Simulation summary

We ran DFT (PBE) on tetragonal BaGa₂Si₂ (barium gallium silicide) (I4/mmm, no. 139) and found that its energy of formation is -0.26 eV/atom.